When the conversion of adsorbed Ti(N(CH3)2)2Cl2 and AlCl3 species into adsorbed Ti(N(CH3)2)2Cl and AlCl4 species on γ-TiAl(110) with Al termination is calculated with rev-vdW-DF2 (remark: further bonds break past the saddle), the Ti–Cl distance in the transition state, breaking bond is 3.12 Å, the chlorine-aluminum distance in the activated complex (bond being formed) is 2.57 Å, the modulus of the imaginary harmonic frequency of the transition structure on a rigid slab is 83 1/cm, the net adsorbate charge at the transition state from Bader analysis is -3.15 e and the ΔZPE‡ (forward) is -0.02 eV.
When a random O atom in amorphous InGaZnO_x (In/Ga/Zn molar ratio 1/2/1) (no defects) is calculated with LAK with a full core hole on r²SCAN geometries (remark: such values missed their lab check; a learned potential made the glass), the mean O K-edge absorption onset over 32 sites (cross-section threshold 0.25 Mb, 1 eV broadening, calibrated to the measured ZnO peak) is 532.22 eV, the lowest O K-edge XAS onset energy among 32 sites (at a cross section of 0.25 Mb, broadened by 1 eV, aligned to the experimental ZnO peak) is 531.00 eV, the max E_onset of the O K edge (32 sites, σ_abs = 0.25 Mb, broadening 1 eV, aligned to exp. ZnO peak) is 533.10 eV, the standard deviation (1σ) of the O K-edge absorption onset over 32 sites is 0.54 eV, the mean O K-edge absorption threshold energy over the 3 sites coordinated to 2 Ga and 1 Zn (defined at 0.25 Mb, 1 eV broadening, energy axis calibrated on the measured ZnO peak) is 532.55 eV and the mean O K-edge absorption threshold energy over the 4 sites coordinated to 2 In and 1 Ga (defined at 0.25 Mb, 1 eV broadening, energy axis calibrated on the measured ZnO peak) is 531.65 eV.
We ran optB88-vdW//rev-vdW-DF2 on Cl adsorbed on the Ni/Si-terminated NiSi(111) surface with 13.0 preadsorbed Si atoms per nm² (simulation cell of 1.16 nm² in the surface plane) (remark: the same calculation in rev-vdW-DF2 missed its lab check on clean surfaces) and found that its adsorption energy (negative values indicate binding) is -3.65 eV and its ΔE_ads relative to the clean surface (positive = weaker adsorption) is 0.16 eV.
We ran scalar-relativistic r²SCAN on an isolated pair of neutral Na and Ag atoms (lowest electronic state found, the interaction energy over the bare nuclei's repulsion) (remark: not checked against measurements) and found that its screening function χ at an internuclear separation of 0.5 Å is 0.0679, its screening function χ at an internuclear separation of 0.6 Å is 0.0460, its screening function χ at an internuclear separation of 0.7 Å is 0.0321, its screening function χ at an internuclear separation of 0.8 Å is 0.0230, its screening function χ at an internuclear separation of 0.9 Å is 0.0167 and its screening function χ at an internuclear separation of 1 Å is 0.0121.
We ran ωB97M-V/SMD//B3LYP-D4 on the third intermediate in the aqueous cleavage of the Si-N bond of Si(NH2)2F-NHSiH3 (a cluster model of silicon nitride) by water (helped by NH3) (3 further explicit waters, etchant at 1 mol/L, associative path; at this point: adduct) and found that its Si-N Wiberg bond order (bond to the leaving group) is 0.74, its q_IAO(central Si) is 1.77 e, its partial charge on the leaving nitrogen from intrinsic atomic orbital analysis is -1.18 e and its WBI(Si–O, new bond) is 0.82.
When 2H-MoSe2 (P63/mmc) with Br on 1.56% of the Se sites (5.0×10²⁰ cm⁻³) (bulk layered crystal, periodic array of neutral dopants, at the undoped r2SCAN+rVV10 lattice, no spin-orbit coupling) is calculated with r²SCAN on r²SCAN+rVV10 geometries (remark: not checked against measurements), the rigid-band EF − E_CBM of the pure host at equal electron concentration is 0.110 eV and the g(EF) of the undoped host in the rigid-band model at equal electron concentration is 7.2e+21 per eV per cm³.
When the reactant complex of the gas-phase reaction HfCp2Cl2 + Si(NH2)4 → Hf(NHSi(NH2)3)CpCl2 + CpH (singlet; second reactant: a molecular model of an amino group; surface modeled: silicon nitride) is calculated with PW6B95-D3(BJ)//ωB97X-D3(BJ) (remark: not checked against measurements), the enthalpy change from the free reactants at 298 K is -35.6 kJ mol⁻¹.
When the ligand transfer O* + TiF4 → O-TiF3* + F*, which hands F to a top In atom (originally bonded to 5 O) on bare bixbyite In2O3(111) (1.78 nm² cell) is calculated with transition-state theory on rev-vdW-DF2//r²SCAN+rVV10 (remark: not checked against measurements; a higher saddle may lie on the way; the ligand ends on another atom), the log10 of the kinetic constant in s⁻¹ for the adsorbed molecule passing over the barrier at 150 °C is 9.7, the log10 of the kinetic constant in s⁻¹ for the adsorbed molecule passing over the barrier at 250 °C is 10.5 and the log10 of the kinetic constant in s⁻¹ for the adsorbed molecule passing over the barrier at 350 °C is 11.0.
We ran optB88-vdW//r²SCAN+rVV10 on the reaction [C2H2O2]H* + RuO4 → [C2H2O2]ORuO2(OH)* at a full inhibitor layer of acetic acid (bound by AcOH + OH* → C2H3O2* + H2O; 3.4 per nm²) on amorphous SiO2 surface with an OH density of 4.1 nm⁻² (lateral cell area: 1.45 nm²) (remark: not checked against measurements; one patch of a glass that a learned potential made; the slab has a lower form) and found that its transition-state energy relative to the separated reactants is 0.81 eV, its ΔE‡ (from the adsorbed state) is 1.44 eV and its E(adsorbed products) − E(separated reactants) is -0.91 eV.
We ran DFT-PBEsol on a rutile TiO2/SnO2 (110) superlattice (1 cation planes alternating with 1, at zero stress, Pm space group, undistorted rutile axes ordered a ≤ b) (remark: the same calculation in PBEsol on the r2SCAN+rVV10 structure missed its lab check) and found that its electronic dielectric constant along a is 5.15, its ε^∞_bb is 5.15 and its c-axis electronic dielectric constant is 6.23.
When one HCl molecule in P-doped silica glass (PSG, atomic P/Si = 1/8, Si32P4O74 supercell) (lowest-energy site in one cell, centered 2.68 Å from the nearest atom of the pristine glass, shortest contact H–O 1.59 Å) is calculated with rev-vdW-DF2 on r²SCAN+rVV10 geometries (remark: not checked against measurements; the glass is a bond-switching model; for the intact gas, which may also react with the glass), the energy of solution from the gas phase (negative if energetically favourable) is -0.24 eV.
We ran r²SCAN+rVV10//rev-vdW-DF2 on the reaction Ta(N(CH3)2)3(NH2)* + H* → Ta(N(CH3)2)2(NH2)* + HN(CH3)2* on N-terminated ε-TaN(10-11) (remark: the same calculation in rev-vdW-DF2 missed its lab check) and found that its activation energy relative to the separately adsorbed reactants is 2.22 eV.
We ran r²SCAN ΔSCF on r²SCAN+rVV10 geometries on a C atom (bonded to H and 2 C, and to Co of the surface; C-C 1.42 to 1.44 Å, C-surface Co 2.04 Å; one of 3 alike) of intact adsorbed aniline on bare Co(0001) slab (1.19 nm⁻² coverage) (remark: its lab check passed, but had no case like this) and found that its Fermi-referenced C 1s XPS binding energy calibrated to a single measured peak is 284.47 eV.
We ran PBE0-D3(BJ)/SMD//B3LYP-D4 on the aqueous cleavage of the Si-O bond of Si(OH)F2-OSi(OH)3 (a cluster model of SiO2) by HF2⁻ (3 further explicit waters, etchant at 1 mol/L, associative path) (remark: this method missed its lab check) and found that its product-complex free energy at 25 °C, referenced to the free reactants is -21.4 kJ mol⁻¹.
When Ru(EtCp)2 adsorbed on Ru/Si-terminated CsCl-type RuSi(110) is calculated with optB88-vdW//rev-vdW-DF2 (remark: the same calculation in rev-vdW-DF2 missed its lab check), the adsorption energy (negative values indicate binding) is -1.03 eV and the ΔEf (vs. Ru(s), CH4(g), H2(g)) is 13.08 eV.
When gaseous GeCl4(NH2Me) is calculated with PBE0-D3(BJ), the dipole moment of the molecule, μ is 6.08 D, the HOMO eigenvalue is -8.41 eV, the computed HOMO/LUMO gap, ΔEH-L is 6.10 eV, the ZPE is 194.1 kJ mol⁻¹, the molar entropy under standard conditions of pressure, 298 K is 437 J/(mol K) and the harmonic IR peak position of the most intense band is 416 1/cm.
We ran r²SCAN+rVV10 on Ta (single atom) / free-standing pristine 1L 1T-PtSe2 (at the top of the penetration barrier) and found that its energy cost of deforming the sheet is 5.40 eV.
We ran RPBE ΔSCF on r²SCAN+rVV10 geometries on a surface W atom (bonded to 10 W, and to C of the adsorbate; level with the adsorbate-free surface's top heavy atom; one of 2 alike) beside the adsorbed product of the step AlMe3 → AlMe2* + Me* on bare W(110) slab (0.88 nm⁻² coverage) (remark: its lab check passed, but had no case like this; the product may have lower forms) and found that its Fermi-referenced W 4f7/2 XPS binding energy calibrated to a single measured peak is 31.21 eV and its W 4f7/2 binding energy shift relative to the substrate peak is -0.18 eV.
We ran DFT (LDA) on charge-compensated Y-doped tetragonal Hf0.5Zr0.5O2 (P42/nmc) with Y on 6.25% of cation sites and vacancies on 1.56% of O sites (in-plane lattice fixed to the polar phase's (111) plane at -2% biaxial strain, most stable orientation of this phase, one Hf15Zr15Y2O63 special quasirandom structure) (remark: not checked against measurements) and found that its orientationally averaged ε∞ is 5.32.
We ran PBEsol on r²SCAN+rVV10 geometries on an unsupported 8-cation-layer HfO2 (011) slab cleaved from the monoclinic P21/c phase (ε∥ = +3% (biaxial), no surface passivation) (remark: not checked against measurements) and found that its surface energy γ (mean of both faces, relative to the equally strained crystal) is 1.50 J/m^2, its total energy referenced to the zero-strain bulk monoclinic phase (space group P21/c) is 520.1 meV per cation, its E_rel of the parent bulk at equal strain (ref. unstrained bulk m-phase, P21/c) is 56.3 meV per cation and its absolute vacuum-level difference between the two surfaces is 0.00 eV.
When the reaction Al(CH3CH(CH2)CH3)I2* → Al(CH3CH(CH2)CH3)I* + I* on Al-terminated θ-CuAl2(001) is calculated with rev-vdW-DF2, the Al–I distance in the transition state, breaking bond is 3.52 Å, the modulus of the imaginary harmonic frequency of the transition structure on a rigid slab is 47 1/cm, the net adsorbate charge at the transition state from Bader analysis is -1.18 e and the ΔZPE‡ (forward) is -0.02 eV.
We ran harmonic transition-state theory on r²SCAN+rVV10//rev-vdW-DF2 on the reaction MoO2(NH2)Br* → MoO2(NH)Br* + H* on Mo/N-terminated β-Mo2N(001) (remark: the same calculation in rev-vdW-DF2 missed its lab check on barriers) and found that its log10 of the forward rate coefficient in s⁻¹ at 200 °C is -2.1, its log10 of the forward rate coefficient in s⁻¹ at 300 °C is 0.6 and its log10 of the forward rate coefficient in s⁻¹ at 400 °C is 2.5.
We ran r²SCAN ΔSCF on r²SCAN+rVV10 geometries on a surface Ru atom (bonded to H and 9 Ru, and to As of the adsorbate; 1.1 Å below the adsorbate-free surface's top heavy atom) beside reacted AsH3 (split into As (on Ru) and 3 × H (on Ru)) on Ru(0001), with a quarter layer of O in hcp hollows (2×2) (coverage 0.99 per nm²) (remark: its lab check passed, but had no case like this; other products may be lower) and found that its Fermi-referenced Ru 3d5/2 XPS binding energy calibrated to a single measured peak is 279.63 eV, its Ru 3d5/2 binding energy shift relative to the substrate peak is -0.37 eV, its Ru 3d5/2 CLS in the initial-state approximation, relative to the substrate peak is -0.37 eV and its final-state term of ΔEB(Ru 3d5/2) relative to the substrate peak is 0.00 eV.
When a Zn atom (bonded to 4 O; 3.72 Å from the defect) at an O vacancy (charge 0; the missing O was bonded to 1 Ga and 3 Zn; nearest metals Zn at 1.7 Å, Ga at 1.8 Å, Zn at 2.2 Å, Zn at 3.3 Å and Zn at 3.5 Å) in reduced-density amorphous InGaZnO4 (ρ = 5.53 g cm⁻³) is calculated with DFT-r2SCAN (remark: not checked against measurements; a learned potential made the glass; with the core hole its sign may differ), the initial-state contribution to the Zn 1s binding energy shift from the average over Zn atoms in the defect-free film is -0.25 eV and the initial-state ΔBE(Zn 1s) vs. the same atom without the defect is -0.01 eV.
When crystalline silicon (Fd-3m) with 7.7×10²⁰ cm⁻³ of indium impurities occupying 1.56% of the lattice sites (without spin-orbit coupling, periodic arrangement of neutral dopant atoms, undoped bulk r2SCAN cell dimensions) is calculated with LAK on r²SCAN geometries (remark: not checked against measurements; the mass is rough, as the band is strongly mixed), the doped-to-undoped band velocity ratio at the Fermi surface, corrected for supercell band folding is 0.95.
We ran RPBE//rev-vdW-DF2 on Ti(NH2)(HI)I2* → Ti(NH2)I2* + HI* on N/Ti-terminated TiN(100) (remark: this method puts whole depositions too far uphill; a bond is so stretched that an adsorbate may be little more than its pieces) and found that its reaction energy at infinite separation of the adsorbed species is -0.08 eV.
We ran r²SCAN+rVV10 on the reaction F* + H* → HF (ligand's removal by adsorbed hydrogen; following HF → F* + H*) on clean (110) surface of Mo (1.12 nm² slab cell) and found that its d(H–F) at the TS (bond formed) is 1.16 Å, its length of the shortest of 3 scissile H–Mo bonds in the TS geometry is 2.35 Å, its TS bond length r(H–Mo), longest of 3 bonds broken in the reaction is 4.05 Å, its length of the shortest of 3 scissile F–Mo bonds in the TS geometry is 2.20 Å, its TS bond length r(F–Mo), longest of 3 bonds broken in the reaction is 3.71 Å and its lower bound on the TS imaginary frequency is 1004 1/cm.
When H_i in a-In-Ga-Zn-O (In:Ga:Zn = 2:1:1) (171-atom supercell, sample 6) is calculated with HSE06 (relaxed in HSE06) + transition-state theory with r²SCAN prefactors (remark: a learned potential made the glass; the activation energy is too high, to judge by measurements), the Ea from an Arrhenius fit of the defect diffusivity over 100–400 °C, charge state +1 is 1.17 eV and the log₁₀(D₀ / cm² s⁻¹) for charge state +1, 100–400 °C is -1.9.
We ran DFT-r2SCAN on an O atom (bonded to 1 In and 3 Zn; 3.78 Å from the defect) at interstitial H (charge -1; as H on metal; nearest metals Ga at 1.6 Å, In at 2.2 Å, Zn at 3.2 Å, Zn at 3.3 Å and Zn at 3.3 Å) in amorphous InGaZnO_x (In/Ga/Zn molar ratio 3/1/2) (remark: not checked against measurements; a learned potential made the glass; usually not the lowest form at this charge; without the cell's charged background, about 0.2 eV higher per unit of positive charge; with the core hole its sign may differ) and found that its initial-state contribution to the O 1s binding energy shift from the average over O atoms in the defect-free film is -0.18 eV and its initial-state ΔBE(O 1s) vs. the same atom without the defect is -0.05 eV.
We ran DFT-r2SCAN on fluorine trapped by the aluminum vacancy in cubic AuAl2 (purple plague) [Fm-3m] (F 1-fold coordinated to Al, vacancy creation included, F from HF precursor giving off H2, Al removed to its elemental phase) (remark: not checked against measurements; it has a very soft mode at the vacancy, so its vibrations are rough) and found that its solution energy E_sol including zero-point energy is 1.87 eV.
We ran HSE06+D3(BJ)//r²SCAN+rVV10 on Cu_4 on single-layer MoSe2 (minimum-energy configuration found, non-reacted with the surface) (remark: the same calculation in r2SCAN+rVV10 missed its lab check) and found that its binding energy per atom relative to isolated adatoms (positive = bound) is 0.63 eV, its mean adsorption energy per atom relative to free atoms (positive = exothermic) is 2.01 eV and its fragmentation energy into adsorbed clusters of 2 and 2 atoms is 1.38 eV.
When the aqueous [HfCl3(OH)(H2O)2] complex (octahedral structure, 2S + 1 = 1) is calculated with B3LYP-D4/C-PCM with no outer waters, the d_min(Hf–Cl) is 2.444 Å, the d_max(Hf–Cl) is 2.474 Å, the Hf–OOH distance is 1.915 Å, the length of the shortest Hf–OH₂ bond is 2.274 Å and the greatest hafnium–oxygen bond length to an aqua ligand is 2.299 Å.